Calculated properties

Sc2CuAgSn2 (space group P3m1) was studied in r²SCAN, where its mean Bader basin volume (Sc) equals 12.4 Å³, its mean Bader basin volume (Cu) equals 18.2 Å³, its mean Bader basin volume (Ag) equals 23.0 Å³ and its mean Bader basin volume (Sn) equals 28.0 Å³.
Cu3Au-type InNi₃ was studied in r²SCAN, where its mean Bader basin volume (Ni) equals 12.2 Å³ and its mean Bader basin volume (In) equals 14.1 Å³.
CaCu₄P₃ (space group P4/mmm, no. 123) was studied in r²SCAN, where its mean Bader basin volume (Ca) equals 12.5 Å³, its mean Bader basin volume (Cu) equals 12.4 Å³ and its mean Bader basin volume (P) equals 18.4 Å³.
Cl₄F₂Rb₂V (space group C2/m, no. 12) was studied in r2SCAN+U+rVV10, where its mean Bader basin volume (Rb) equals 26.2 Å³, its mean Bader basin volume (V) equals 7.6 Å³, its mean Bader basin volume (Cl) equals 30.8 Å³ and its mean Bader basin volume (F) equals 16.7 Å³.